Computed values

- Y$_{2}$Fe$_{2}$CSi$_{2}$ (C2/m), V$_{Fe}$ (q = 0), pure-element reservoirs, 28-atom supercell: HSE06 (remark: doubtful: it includes the strain energy of another functional's geometry) formation energy 1.78 eV
- USn$_{3}$ (P4/mmm), V$_{Sn}$ (q = 0) (site 1 of 2), 32-atom simulation cell, U-rich chemical potentials: r2SCAN (remark: doubtful: it includes the strain energy of another functional's geometry) formation energy 0.28 eV
- Hf$_{5}$Mo$_{5}$Ge$_{6}$ (P321), V$_{Mo}$ (q = 0) (14-fold site), pure-element reservoirs, 32-atom supercell: MACE-MPA-0 (machine-learned potential) formation energy 0.64 eV
- Ta$_{2}$TiPt$_{2}$Se$_{10}$ (P1), Se$_{i}$ (q = 0), pure-element reservoirs, 30-atom supercell: r2SCAN+rVV10 (remark: doubtful: it includes the strain energy of another functional's geometry) formation energy 1.89 eV
- V$_{2}$WMoS$_{8}$ (P3m1), neutral vanadium interstitial, pure-element reservoirs, 36-atom supercell: PET-OMat-S (machine-learned potential) (remark: doubtful: it includes the strain energy of another functional's geometry) formation energy -1.02 eV
- Sn$_{2}$Ge$_{3}$SeTe$_{4}$ (Cm), Te$_{Ge}$ (q = 0) (site 2 of 3), pure-element reservoirs, 30-atom supercell: HSE06 (remark: doubtful: it includes the strain energy of another functional's geometry) formation energy 1.31 eV
- YTe2 (P4/nmm), neutral N interstitial, 24-atom cell, Y-rich: r2SCAN (remark: doubtful) formation energy 3.81 eV
- NbRh$_{2}$Pt (P4/mmm), V$_{Pt}$ (q = 0), pure-element reservoirs, 32-atom supercell: LDA (remark: doubtful: it includes the strain energy of another functional's geometry) formation energy 3.56 eV
- Ta5C2N3 (Cm), neutral Ta vacancy (site 1 of 5), 30-atom cell, from the pure elements: HSE06 (remark: doubtful: it includes the strain energy of another functional's geometry) formation energy 4.18 eV
- TiV$_{2}$MoN$_{4}$ (P3m1), Vac$_{V}$ (q = 0) (site 2 of 2), pure-element reservoirs, 32-atom supercell: HSE06 (remark: doubtful: it includes the strain energy of another functional's geometry) formation energy 2.01 eV
- Ba$_{3}$PbSn$_{2}$O$_{9}$ (P$\bar{3}$m1), V$_{Ba}$ (q = 0) (site 2 of 2), pure-element reservoirs, 30-atom supercell: optB88-vdW (remark: doubtful: it includes the strain energy of another functional's geometry) formation energy 9.66 eV
- Zr$_{3}$Ta$_{5}$C$_{8}$ (Cm), V$_{C}$ (q = 0) (site 6 of 8), pure-element reservoirs, 48-atom supercell: PET-OMat-S (machine-learned potential) formation energy 0.76 eV
- K$_{4}$H$_{3}$F (I4/mmm), V$_{F}$ (q = 0), pure-element reservoirs, 32-atom supercell: mBEEF (remark: doubtful: it includes the strain energy of another functional's geometry) formation energy 6.66 eV
- CaRh$_{2}$GaGe (I4mm), V$_{Ca}$ (q = 0), pure-element reservoirs, 25-atom supercell: r2SCAN+rVV10 formation energy 3.80 eV
- Ti$_{6}$N (P$\bar{3}$1m), Ti$_{i}$ (q = 0), 28-atom simulation cell, N-rich chemical potentials: SG4 (remark: doubtful: it includes the strain energy of another functional's geometry) formation energy 3.13 eV
- Hf$_{2}$TiNbSi$_{8}$ (C222), Nb$_{Hf}$ (q = 0), pure-element reservoirs, 36-atom supercell: HSE06 (remark: doubtful: it includes the strain energy of another functional's geometry) formation energy -0.32 eV
- Ba$_{2}$Pd$_{6}$AlB (C2/m), V$_{Pd}$ (q = 0), pure-element reservoirs, 30-atom supercell: r2SCAN+rVV10 (remark: doubtful: it includes the strain energy of another functional's geometry) formation energy 1.46 eV
- rhombohedral boron nitride, H$_{i}$ (q = 0), 64-atom simulation cell, B-rich chemical potentials: SevenNet-0 (machine-learned potential) (remark: doubtful: it includes the strain energy of another functional's geometry) formation energy 0.89 eV
- Sc$_{3}$Fe$_{4}$Ge$_{2}$Si$_{2}$ (Immm), Sc$_{Ge}$ (q = 0), pure-element reservoirs, 33-atom supercell: PBEsol (remark: not the ground state) formation energy 2.22 eV
- IrPt$_{7}$ (Fm$\bar{3}$m), Pt$_{Ir}$ (q = 0), 32-atom simulation cell, Ir-rich chemical potentials: PBEsol (remark: doubtful) formation energy -0.52 eV
- Sr2GaAl7 (P-4m2), neutral Al vacancy (site 4 of 5), 40-atom cell, from the pure elements: PBEsol (remark: doubtful) formation energy 0.92 eV
- YOs$_{3}$B$_{2}$ (P6/mmm), Os$_{Y}$ (q = 0), pure-element reservoirs, 36-atom supercell: rev-vdW-DF2 (remark: doubtful: it includes the strain energy of another functional's geometry) formation energy 3.28 eV
- Ge$_{3}$Sb$_{2}$Se$_{2}$Te$_{4}$ (Cm), Se$_{Ge}$ (q = 0) (site 2 of 3), pure-element reservoirs, 33-atom supercell: PET-OMat-S (machine-learned potential) (remark: doubtful: it includes the strain energy of another functional's geometry) formation energy 1.00 eV
- VRuCoPt (Pmmm), Vac$_{Pt}$ (q = 0), pure-element reservoirs, 32-atom supercell: r2SCAN+SOC (remark: doubtful: it includes the strain energy of another functional's geometry) formation energy 3.52 eV
- Y5ScPt6 (C2/m), neutral Y vacancy (next to 8 Pt, 2 Sc and 4 Y), 24-atom cell, from the pure elements: PET-OMat-S (machine-learned potential) formation energy 2.06 eV
- beta-indium monoselenide, Li$_{i}$ (q = 0), 32-atom simulation cell, Se-rich chemical potentials: MACE-MPA-0 (machine-learned potential) (remark: doubtful: it includes the strain energy of another functional's geometry) formation energy -1.34 eV
- Hf$_{3}$Ti$_{2}$C$_{2}$N$_{3}$ (Imm2), V$_{Ti}$ (q = 0) (next to 4 C and 2 N), pure-element reservoirs, 50-atom supercell: HSE06 (remark: doubtful: it includes the strain energy of another functional's geometry) formation energy 4.99 eV
- Sn$_{3}$Ge$_{3}$Se$_{2}$Te$_{4}$ (P1), V$_{Te}$ (q = 0) (site 3 of 4), pure-element reservoirs, 24-atom supercell: LDA (remark: doubtful: it includes the strain energy of another functional's geometry) formation energy 2.65 eV
- Ti$_{5}$N$_{2}$ (P$\bar{1}$), V$_{Ti}$ (q = 0) (site 1 of 3), 28-atom simulation cell, N-rich chemical potentials: PBEsol formation energy 2.20 eV
- Pt$_{2}$Se$_{3}$Te (P2/m), V$_{Te}$ (q = 0), pure-element reservoirs, 24-atom supercell: HSE06 (remark: doubtful: it includes the strain energy of another functional's geometry) formation energy 1.85 eV
- Pd5In6 (C2/m), neutral In vacancy (13-fold site), 33-atom cell, Pd-rich: r2SCAN formation energy 0.34 eV
- Ga$_{6}$P$_{2}$AsSb$_{3}$ (P3m1), V$_{Ga}$ (q = 0) (next to 3 As and 1 Sb), pure-element reservoirs, 36-atom supercell: MACE-MPA-0 (machine-learned potential) formation energy 1.78 eV